## Mg₂LiCuV₂O₈ (space group Amm2, orthorhombic)
LDA results
remark: doubtful: it includes the strain energy of another functional's geometry
energy of mixing ΔE_mix (reference states: MgCuVO₄ and MgLiVO₄, both in space group Cmcm): 0.447 meV/atom